Calculations on KNdSe2 (R-3m) with TASK yield a max. atomic spin moment m_s of 3.041 μ_B.
Calculations on MnAuCsTe2 (Cmme, #67) with r2SCAN (remark: not the ground state) yield a max. atomic spin moment m_s of 4.545 μ_B.
Calculations on cobalt metaborate (CoB2O4) (C2/c, #15) with PBEsol+U (remark: not the ground state) yield a max. atomic spin moment m_s of 2.749 μ_B.
With HSE06, we obtain for ScGdO2 (R-3m, #166) (pressurized to 12 GPa) a max. atomic spin moment m_s of 6.924 μ_B.